HSE06+D3(BJ) predicts that an interstitial O defect in the near-interface region of an amorphous HfO$_{2}$/monolayer MoS$_{2}$ stack (inside the amorphous HfO$_{2}$ film, 3.7 Å off interface 2, +1 state bonded to 1 hafnium and 1 oxygen, -2 state bonded to 3 hafnium) (remark: one site in one model; a metastable level; the defect moves or rebonds away from this site; not converged with the cell's size; its depth differs with its charge; this method missed its lab check) has a trap energy above the valence band of 1L MoS$_{2}$, 0/-1 transition of 1.98 eV, a (0/-1) transition level below the conduction band minimum of monolayer MoS$_{2}$ of 0.14 eV, an E(0/-1) − E$_{V}$, with E$_{V}$ of amorphous HfO$_{2}$ of 2.84 eV and a depth of the (0/-1) defect level below the conduction band edge of amorphous HfO$_{2}$ of 2.71 eV.
TASK gives a V_O–H pair near the amorphous SiO$_{2}$/1L MoS$_{2}$ heterointerface (1.8 Å into the a-SiO$_{2}$ from interface 1) (remark: one site in one model; one charge is only metastable; the passivant doesn't stay bonded at the defect; includes a wider rearrangement of the stack; an unsure charge correction; the same calculation in HSE06 missed its lab check) a trap energy above the valence band of 1L MoS$_{2}$, +3/+1 transition of -1.57 eV.
HSE06+D3(BJ) predicts that a V_S–Cl pair near the amorphous Al$_{2}$O$_{3}$/1L MoS$_{2}$ heterointerface (1.5 Å from interface 1 in monolayer MoS$_{2}$) (remark: one site in one model; this method missed its lab check) has a trap energy above the valence band of 1L MoS$_{2}$, +1/0 transition of 1.53 eV and a trap energy above the valence band of 1L MoS$_{2}$, 0/-1 transition of 2.07 eV.